Formula; System; Functional; Remark; ⁶⁹Ga isotropic hyperfine coupling [MHz]; b(⁶⁹Ga) (axial hf term, A∥ = a + 2b) [MHz]
gallium(III) nitride (GaN); Mn_Ga-As_N associate, charge 0, spin 2, about C3v symmetry, nucleus: Ga with 3 N at 1.93 to 1.94 Å and 1 As at 2.30 Å, 3.86 Å from the atom with the most spin, mean of 3 alike; DFT-HSE06; the isotropic part lacks core polarization; 9.57; 0.80